MgZnMo2O8 in P2, +0.75% shear strain between [010] and [001]
functional: AM05
remark: doubtful: the differences between the cells may be largely numerical noise or rounding
hole effective mass (harmonic mean over directions): 2.265 m₀

wurtz-stannite Cu₂CdSiSe₄
functional: DFT (PBEsol)
hole effective mass (harmonic mean over directions): 0.212 m₀
median of the energy distribution of optical transitions: 3.994 eV

SiS₂ in P6₃22
functional: BLYP
hole effective mass (harmonic mean over directions): 0.918 m₀

Ba2SrCdTe4 in Imma, Imma order with 62% unlike pairs
functional: DFT (r2SCAN)
hole effective mass (harmonic mean over directions): 0.394 m₀
energy difference ΔE with respect to the P2/m ordered configuration: 10.55 meV per atom

ordered PbS₀.₂Se₀.₈ in C2/m, +2% biaxial strain in the (001) plane, other dimensions held
functional: DFT (PBEsol)
remark: doubtful: the gap is so narrow that the bands may be inverted
hole effective mass (harmonic mean over directions): 0.115 m₀

Ag₂O₃ in Fdd2, +2% biaxial strain in the (100) plane
functional: DFT (PBEsol)
hole effective mass (harmonic mean over directions): 2.946 m₀
energy relative to the unstrained structure: 4.446 meV per atom
average in-plane stress (tensile positive): 3.122 GPa

Na₂CdBr₄ in Cmmm
functional: DFT (r2SCAN)
remark: doubtful
hole effective mass (harmonic mean over directions): 1.959 m₀

Na₂MgSnS₄ in I4̄2m
functional: BLYP+D3
remark: doubtful
hole effective mass (harmonic mean over directions): 1.143 m₀

C6H8O4 in P1, at 4 GPa
functional: HSE06+D3(BJ)
remark: doubtful
hole effective mass (harmonic mean over directions): 4.486 m₀

Sn3SiO8 in C222
functional: vdW-DF2
hole effective mass (harmonic mean over directions): 3.602 m₀

Ba₂PbGe₂O₇ in I4/mmm, at 10 GPa
functional: DFT (PBEsol)
hole effective mass (harmonic mean over directions): 1.071 m₀

Ca6W2N6O in R-3
functional: DFT (PBEsol)
hole effective mass (harmonic mean over directions): 0.889 m₀
median of the energy distribution of optical transitions: 4.865 eV